First-principles data

Within PBE+D3(BJ), trigonal NbWTi₂Se₈ [P3m1] (at 6 GPa) is found to have a density of states within about 0.4 eV of the Fermi energy of 0.439 states/eV per atom.

Within vdW-DF2, Co7PtPd6 [P4/mmm] (at 16 GPa) is found to have a density of states within about 0.4 eV of the Fermi energy of 1.110 states/eV per atom, a spin polarization P close to the Fermi level of -71.68 % and a largest single-site spin moment (m_max) of 1.765 μ_B.

monoclinic HfZr₂TiSi₄ [Pm] was studied in PBE (remark: doubtful: the average over energy may be far from the value at the Fermi level itself, and can even change the other way), where its density of states within about 0.4 eV of the Fermi energy equals 0.351 states/eV per atom.

Within revPBE, monoclinic Ti₂PtNiSi₂ [P2₁/m] is found to have a density of states within about 0.4 eV of the Fermi energy of 0.507 states/eV per atom.